Computed values

According to r²SCAN, Cl trapped at a vacancy in Cu (space group Fm-3m) (Cl next to 12 Cu) has a QTAIM atomic charge q(Cl) of -0.60 e and a Bader atomic volume of chlorine of 15.4 Å³.
According to harmonic transition-state theory on r2SCAN+rVV10//rev-vdW-DF2, Ir(C2H5)(CO)3* + H* -> Ir(CO)3* + C2H6* on Al/Ir-terminated IrAl (110) (remark: the same calculation in rev-vdW-DF2 missed its lab check on barriers) has a log10 of the forward rate coefficient in s⁻¹ per surface site at 200 °C, for unit coverages of the reactants of 0.5, a log10 of the forward rate coefficient in s⁻¹ per surface site at 300 °C, for unit coverages of the reactants of 2.6, a log10 of the forward rate coefficient in s⁻¹ per surface site at 400 °C, for unit coverages of the reactants of 4.1 and a log10(k_rev/s⁻¹) at 300 °C, per site at unit coverages of 2.5.
According to r²SCAN, an Al–vacancy defect pair (Al_Ga–V_Zn) in monoclinic InGaZnO4 (space group P2/m) (Ga and Zn ordered in rows, charge -2, atom: Ga with 5 O at 1.87 to 2.02 Å, 3.1 Å from the defect) has a ground-state Bader charge of Ga of 1.93 e and a change in Ga Bader charge relative to the perfect crystal of 0.00 e.
At the DD-PBE0 on HSE06 geometries level, a Si dopant on a Zr site in monoclinic ZrO2 (charge +1, spin 1/2, about C1 symmetry, nucleus: O with 1 Si at 1.62 Å and 2 Zr at 2.17 to 2.19 Å, 2.73 Å from the atom with the most spin) shows an isotropic hyperfine parameter a for ¹⁷O of -5.56 MHz, an axial component of the ¹⁷O hyperfine tensor, (A∥ − A_iso)/2 of -3.12 MHz, an eQV_zz/h at the ¹⁷O nucleus of -2.72 MHz and a net unpaired spin inside the atomic Voronoi polyhedron of 0.016 electrons.
At the r2SCAN+rVV10 level, the reaction MoCl5 → MoCl4* + Cl* at a full inhibitor layer of (dimethylamino)trimethylsilane (bound by SiMe3(NMe2) + H* → SiC3H9* + C2H7N; 2.5 per nm²), less one molecule per cell, on OH-terminated amorphous HfO2 (6.7 OH nm⁻²) (1.19 nm² cell) (remark: not checked against measurements; one patch of a glass that a learned potential made) shows a transition-state energy relative to the separated reactants of -0.48 eV, a barrier height measured from the adsorbed state of 1.76 eV, an E_TS(inhibited) − E_TS(uninhibited), each at its best site of 2.10 eV and a reaction energy to the adsorbed products, relative to the separated reactants of -1.08 eV.
According to r2SCAN+rVV10//rev-vdW-DF2, the conversion of adsorbed CNC(CH3)NC and adsorbed oxygen into adsorbed CNC(CH2)NC and adsorbed OH on Ru(0001) (remark: the same calculation in rev-vdW-DF2 missed its lab check) has an activation energy E_a (reference: reactants adsorbed separately) of 1.42 eV.
According to PBEsol on r2SCAN geometries, the recoil ejection of H from the surface of Si(111), with one OH on each top Si atom (kick along the outward normal to the H atom, which has 1 H-O bond to the surface and lies 0.01 Å below the highest atom, 1.15 nm² cell at 0 K) (remark: the same calculation in r2SCAN missed its lab check on differences between elements' cohesive energies) has an energy to remove a neutral H atom to infinity without relaxation of 4.40 eV.
According to transition-state theory on RPBE//r2SCAN+rVV10, the reaction O-H* + HfBr4 → O-HfBr3* + HBr (first ligand exchange) on α-Al2O3(0001), hydroxylated, 15.3 bridging OH groups/nm² (1.37 nm² cell) (remark: r2SCAN+rVV10 missed its lab check on barriers; a lower path may exist) has a log10 k_ads→TS (k in s⁻¹) at 100 °C of -2.7, a log10 k_ads→TS (k in s⁻¹) at 200 °C of 0.7, a log10 k_ads→TS (k in s⁻¹) at 300 °C of 3.0 and a log10 k_ads→TS (k in s⁻¹) at 400 °C of 4.5.
According to LAK on r2SCAN geometries, an O atom (neighbours In at 2.05 Å (which has 4 O), In at 2.13 Å (6 O), In at 2.16 Å (5 O); 2.76 Å from the defect) at an O vacancy (charge +1; the missing O was bonded to 2 In and 1 Ga; nearest metals In at 1.9 Å, In at 2.1 Å, Ga at 2.3 Å, In at 3.3 Å and In at 3.7 Å) in a-InGaZnO (In:Ga:Zn = 3:1:2) (remark: not checked against measurements; a learned potential made the glass; it may ionize in a larger cell; this form is never the stable one in HSE06) has an isotropic component of the ¹⁷O hyperfine tensor of -47.3 MHz, a smallest-magnitude ¹⁷O A-tensor principal component of -37.2 MHz, an intermediate-magnitude ¹⁷O A-tensor principal component of -37.4 MHz and a principal ¹⁷O hyperfine coupling constant of largest magnitude of -67.3 MHz.
According to HISS, a-In-Ga-Zn-O (In:Ga:Zn = 3:1:1) containing an O_i defect (at a site where it rests at charge 0 as a peroxide ion, with O bonded to In at 2.19 Å, In at 2.25 Å, and O bonded to Zn at 2.05 Å, In at 2.23 Å) (remark: a learned potential made the glass; not checked against measurements, and a related check on crystals missed; one site in one model; includes a lasting rearrangement of the glass) has a (0/2-) thermodynamic transition level below the conduction band edge of 1.04 eV and a (0/2-) thermodynamic transition level above the valence band edge of 2.04 eV.
According to DD-PBE0, a-In-Zn-O (In:Zn = 1:1) containing an O_i defect (at a site where it rests at charge 0 as a peroxide ion, with O bonded to Zn at 2.04 Å, In at 2.19 Å, In at 2.21 Å, and O bonded to Zn at 2.16 Å, In at 2.23 Å) (remark: a learned potential made the glass; not checked against measurements, and a related check on crystals missed; a single hole may be bound too weakly; one site in one model) has a (0/1-) thermodynamic transition level below the conduction band edge of 0.80 eV, a (1-/2-) thermodynamic transition level below the conduction band edge of 0.96 eV, an acceptor ionization energy (0/1-) of 1.81 eV and a (1-/2-) thermodynamic transition level above the valence band edge of 1.65 eV.
At the r²SCAN level, an O atom (neighbours In at 2.11 Å (which has 5 O), In at 2.26 Å (5 O), In at 2.26 Å (5 O), In at 2.62 Å (6 O); 2.75 Å from the defect) at an O vacancy (charge 0; the missing O was bonded to 3 In; nearest metals In at 1.5 Å, In at 2.0 Å, In at 2.3 Å, In at 3.4 Å and In at 3.6 Å) in amorphous In2O3 (remark: such values missed their lab check; a learned potential made the glass; it may ionize in a larger cell) shows a ¹⁷O QCC (C_Q) of -3.88 MHz and an electric field gradient asymmetry parameter of 0.63.
At the LDA on PBEsol geometries level, randomly placed Co vacancies in cubic CoSi2 (space group Fm-3m) (5.8 per 100 lattice sites, or 17% of the Co sites) shows a density of states at the Fermi level of 0.30 states/(eV atom).
According to HSE06 on r2SCAN geometries, an O atom (bonded to 4 In; 3.05 Å from the defect) (the higher in coupling of 2 such) at an O vacancy holding two H (charge +2; as one H on metal and a hydroxyl; the missing O was bonded to 3 In; nearest metals In at 1.8 Å, In at 2.2 Å, In at 2.3 Å, In at 3.7 Å and In at 3.7 Å) in indium gallium oxide (amorphous, 3 In per 1 Ga) (remark: such values missed their lab check; a learned potential made the glass) has a ¹⁷O QCC (C_Q) of 2.54 MHz.
At the r2SCAN+rVV10 level, Sr-Sn codoped zincblende GaN with 8.33% and 8.33% of the cations replaced, respectively (stress-free, one quasi-random Ga40Sr4Sn4N48 cell) shows an average effective coordination number of N of 3.7 and an average length of bonds to N of 1.968 Å.
At the rev-vdW-DF2//r2SCAN+rVV10 level, the reaction O-[C5H15N2Si]* + Ru(EtCp)2 → O-Ru(EtCp)* + [C5H15N2Si]EtCp (Ru(EtCp)2 = bis(ethylcyclopentadienyl)ruthenium) at a full inhibitor layer of tris(dimethylamino)(methyl)silane (bound by SiMe(NMe2)3 + H* → SiC5H15N2* + C2H7N; 0.7 per nm²) on methylated amorphous SiO2 with 2.8 Si-CH3/nm² and 1.4 OH/nm² (model of SiOCH) (1.45 nm² cell) (remark: not checked against measurements; from a constrained structure, not a true saddle; one patch of a glass that a learned potential made; the slab may have a lower form) shows a transition-state energy relative to the separated reactants of 3.55 eV and a barrier height measured from the adsorbed state of 4.19 eV.
At the r2SCAN+rVV10 level, the reaction Hf(NMe2)4 → Hf(NMe2)3* + NMe2* (Hf(NMe2)4 = tetrakis(dimethylamido)hafnium) on bare TiN(100) surface (1.16 nm² cell) (remark: crowded by its periodic images) shows a d_TS(Hf–N) of the bond cleaved in the reaction of 3.50 Å and a lower bound on the imaginary frequency of the transition state of 148 cm-1.
At the HSE06-D3(BJ)//r2SCAN+rVV10 level, the reaction [C2H2N3]* + HfCp(NMe2)3 → NMe2* + [C2H2N3]Hf(C5H5)(NMe2)2 (HfCp(NMe2)3 = (cyclopentadienyl)tris(dimethylamido)hafnium) at a full inhibitor layer of 1,2,4-triazole (bound by triazole + NH2* → C2H2N3* + NH3; 3.4 per nm²) on amorphous Si3N4 surface with 4.3 NH2 nm⁻² and 4.3 NH nm⁻² (1.16 nm² cell) (remark: not checked against measurements; its edge-sharing tetrahedra may be unusually reactive; one patch of a glass that a learned potential made; the separated products may be too high; the slab has a lower form) shows an overall energy change of reaction from isolated reactants to isolated products of -0.85 eV.
At the optB88-vdW//rev-vdW-DF2 level, Mo(CO)2 adsorbed on Mo(111) (remark: the same calculation in rev-vdW-DF2 missed its lab check) shows a ΔE_form (ref. Mo(s), CH4(g), H2O(g), H2(g)) of 1.73 eV.
According to r2SCAN on r2SCAN+rVV10 geometries, the reaction Si-CH3 + H2O → Si-OH + CH4 of one molecule with one Si-CH3 bond in hydrogenated amorphous silicon carbonitride (SiCN:H) with 39% H (modelled as Si36N22C28H54) (at the bond with the lowest transition state found) (remark: barely checked against measurements; the glass is a bond-switching model; probably about 0.2 eV too low, to judge by coupled cluster on molecules) has a barrier height from the molecule's lowest-energy configuration adjacent to the bond of 1.93 eV.
At the HSE06 level, F on O's site in a stack of orthorhombic Hf0.5Zr0.5O2 between TiN(111) electrodes (1.1 Å from the electrode's outer plane at interface 1, at a site bonded to 3 Ti + 1 Zr, 6.3×10¹³ per cm²) (remark: one site in one model; includes another atom's leaving its site; run without spin; not checked against measurements) shows a ΔE_f at the gate-electrode Fermi level, F2 and O2 molecules as references of 0.73 eV.
At the dielectric-dependent r2SCAN hybrid on r2SCAN geometries level, the perfect 60° dislocation in cubic Ge (space group Fd-3m) (Burgers vector 1/2⟨110⟩, line along ⟨110⟩, glide plane (111), core structure: glide set, with a 5/7 ring and its core atoms paired along the line, dipole array with cores 20 Å apart) (remark: the same calculation in HSE06 missed its lab check; the cell has little or no gap, so it may not be converged; an electronic state is unsure) shows a highest occupied level relative to the bulk VBM (bulk band gap 0.59 eV) of 0.11 eV and an E_LUMO − E_VBM(bulk) (bulk E_g = 0.59 eV) of 0.19 eV.
At the B2GP-PLYP-D3(BJ)//ωB97X-D3(BJ) level, the gas-phase dissociative electron attachment e⁻ + OMCTS → C8H23O4Si4⁻ (SMILES [CH2][Si]1(C)O[Si](C)(C)O[Si](C)(C)O[Si](C)(C)O1) + H (parent molecule: octamethylcyclotetrasiloxane) (remark: not checked against measurements) shows a 0 K thermochemical threshold energy of 2.93 eV.
At the r²SCAN level, a free-standing 0.22 nm thick (100) film of CoSi (space group P213) (4 atomic layers, both faces Co/Si-terminated and cut 0.87 Å above the next Co/Si layer) (remark: the relaxation wasn't fully converged; magnetic here, unlike the bulk, perhaps spuriously; functionals differ widely on its moments) shows a largest local magnetic moment on any atom of 1.20 μ_B, an algebraically smallest magnetic moment on any atom (largest moment defined as positive) of -0.04 μ_B and a Σμ_i over all atoms in the 4-atom cell of 2.32 μ_B.
According to harmonic transition-state theory on RPBE//rev-vdW-DF2, the reaction Ru(EtCp)2* → Ru(EtCp)* + (EtCp)* on Ru/Si-terminated CsCl-type RuSi(110) (remark: the saddle is mainly another motion than the bond's breaking; the reactant is unbound in this method, so this means little) has a log10 k_f(200 °C) in s⁻¹ of -13.0, a log10 k_f(300 °C) in s⁻¹ of -8.4 and a log10 k_f(400 °C) in s⁻¹ of -5.2.
According to r2SCAN+rVV10//rev-vdW-DF2, the reaction SiH* → H* + Si* on Ni/Si-terminated NiSi(111) (remark: not checked against measurements) has a reaction energy at infinite separation of the adsorbed species of -0.32 eV.
According to PBEsol, wurtzite AlN with Mg on 16.7% of the cation sites and Si on 16.7% of the cation sites (stress-free, one quasi-random Al32Mg8Si8N48 cell) has a basal-plane static dielectric constant at fixed strain of 8.64 and a static dielectric tensor component ε_33 at fixed strain of 10.06.
According to r²SCAN, a F interstitial defect in cubic NiAl (space group Pm-3m) (most stable site, F next to 2 Al and 2 Ni) (remark: rough, from a coarse k-mesh) has an Ω_rel of 13.8 Å³.
According to ωB97M-V/SMD//B3LYP-D4 with no outer waters, aqueous-phase [TiOCl3(H2O)2]− (distorted octahedral, singlet) has an intrinsic atomic orbital partial charge on titanium of 1.14 e, an average IAO charge per Cl ligand of -0.57 e, an IAO partial charge on the oxo oxygen of -0.63 e, a mean q_IAO per H₂O ligand of 0.10 e and a charge of the most positive hydrogen atom in the intrinsic atomic orbital basis of 0.430 e.
According to B2GP-PLYP-D3(BJ)//ωB97X-D3(BJ), the gas-phase ion-pair formation e⁻ + Ti(allyl)Cl3 → TiCl3⁻ + allyl⁺ + e⁻ (remark: not checked against measurements) has a 0 K thermochemical threshold energy of 8.01 eV.
According to ωB97M-V//ωB97X-D3(BJ), PF3 neutral loss (IrH(PF3)4⁻ → IrH(PF3)3⁻, gas phase) (remark: not checked against measurements) has a ΔE_diss(0 K) of 0.50 eV.
At the ωB97X-D3(BJ) level, gaseous CH2NH2⁻ (singlet, anion of: aminomethyl radical) (remark: the ion is at best metastable) shows a length of the shortest C-H bond of 1.104 Å, a largest carbon–hydrogen bond length of 1.110 Å, a carbon–nitrogen distance of 1.502 Å, a length of the shortest N-H bond of 1.011 Å and a largest nitrogen–hydrogen bond length of 1.021 Å.